DFT results

Crystal	System	Theory	Remark	Electronic reaction energy [eV]	Reaction free energy with each gas at 1 bar (200 °C) [eV]	Reaction free energy with each gas at 1 bar (300 °C) [eV]	Reaction free energy with each gas at 1 bar (400 °C) [eV]
reaction MoO2(acac)2(g) + 1/2 CH3OH(g) → Mo(s) + 4 CH3CHO(g) + 5/2 CO(g)	acac: acetylacetonate	r²SCAN+rVV10//rev-vdW-DF2	this method missed its lab check, putting depositions too far uphill	6.75	2.27	1.43	0.61